Computed values

Crystal; Space group; Case; Functional; Remark; Result
PbSnSSe; -; 2D form, biaxial strain ε∥ = +0.75%; PBE; -; "hole mass (harmonic mean over directions) 0.212 m_e; energy relative to the unstrained cell 1.141 meV/atom; mean in-plane stress, positive in tension 0.536 N/m"
cesium tin iodide (CsSnI₃); P4/mbm, no. 127; -; PBEsol; doubtful: the gap is so narrow that the bands may be inverted; hole mass (harmonic mean over directions) 0.050 m_e
Ga₄PAs₃; I-42m, no. 121; -; PBE; -; hole mass (harmonic mean over directions) 0.080 m_e
α-boron suboxide; -; -; BLYP; doubtful; hole mass (harmonic mean over directions) 0.562 m_e